DFT results

1. MgZnAl4O8 (Cm): DFT (r2SCAN) E_form -2.97 eV atom⁻¹
2. Ru2NiSi6 (P-3m1): DFT (LDA) E_form -0.39 eV atom⁻¹
3. Hf3O (R-3c): SevenNet-0 (machine-learned potential) E_form -1.26 eV atom⁻¹
4. In2Al3As4Sb (R3m): PBEsol+D3 (remark: doubtful: it includes the strain energy of another functional's geometry) E_form -0.26 eV atom⁻¹
5. LiYZn4Ge4 (P4mm): SevenNet-0 (machine-learned potential) E_form -0.23 eV atom⁻¹
6. Zn2SeS (P6_3mc): MS2 E_form -0.71 eV atom⁻¹
7. TaNbO4 (Cmmm): DFT (r2SCAN) (remark: doubtful: it includes the strain energy of another functional's geometry) E_form -2.74 eV atom⁻¹
8. HfPtTe4 (P2/m): LAK (remark: doubtful: it includes the strain energy of another functional's geometry) E_form -0.52 eV atom⁻¹
9. WNbS3Te (P3m1): PBE+D3(BJ) E_form -0.81 eV atom⁻¹
10. AuInSe2 (P3m1): DFT (PBEsol) E_form -0.21 eV atom⁻¹
11. GeBi2S2Te2 (I-4m2): DFT (r2SCAN) E_form -0.06 eV atom⁻¹
12. CuSbBr4 (P2/m): DFT (LDA) E_form -0.71 eV atom⁻¹
13. InSbTe3 (Amm2): DFT (LDA) E_form -0.06 eV atom⁻¹
14. MoCrSb4 (P2/m): PET-OMat-S (machine-learned potential) E_form 0.16 eV atom⁻¹
15. PbSnCl6 (Pmma): DFT (r2SCAN) (remark: doubtful: it includes the strain energy of another functional's geometry) E_form -0.91 eV atom⁻¹
16. InGaO3 (P6_3/mmc): DFT (PBE) E_form -1.71 eV atom⁻¹
17. SZO (P4mm): DFT (r2SCAN) (remark: doubtful: it includes the strain energy of another functional's geometry) E_form -3.60 eV atom⁻¹; vs experimental value: SrZrO3 (Pnma): formation enthalpy = -1767.3 kJ/mol, or -3.6634 eV/atom (298 K)
18. HfZrSi2O8 (C222): SevenNet-0+D3(BJ) (machine-learned potential) E_form -2.91 eV atom⁻¹
19. In5Sc3N8 (Cmm2): DFT (PBEsol) E_form -0.65 eV atom⁻¹
20. PbSnCO (P3m1): optB88-vdW E_form 0.01 eV atom⁻¹
21. La2MnAlO6 (C2/m): DFT (PBEsol) E_form -3.05 eV atom⁻¹
22. TiPtS4 (P-3m1): SevenNet-0 (machine-learned potential) (remark: doubtful: it includes the strain energy of another functional's geometry) E_form -0.81 eV atom⁻¹
23. Sn2ZnO3 (P4mm): DFT (LDA) (remark: doubtful: it includes the strain energy of another functional's geometry) E_form -1.39 eV atom⁻¹
24. Al3BN4 (P-43m): PBE+D3(BJ) (remark: doubtful: it includes the strain energy of another functional's geometry) E_form -1.20 eV atom⁻¹